DFT results

[crystal optics for second-harmonic generation (r2SCAN's bands, shifted to HSE06's gap)] Na3HfNbSi3O12 in Cc, wavelength: 1064: birefringence at 1064 nm = 0.022, short-wavelength phase-matching limit of the SHG output = 647 nm
[crystal optics for second-harmonic generation (PBEsol's bands, shifted to HSE06's gap)] rubidium tetraperoxotantalate in I-42m, wavelength: 1064: birefringence at 1064 nm = 0.001
[crystal optics for second-harmonic generation (r2SCAN's bands, shifted to HSE06's gap)] Cs2KTa(O2)4 in I-42m: birefringence at 1064 nm = 0.005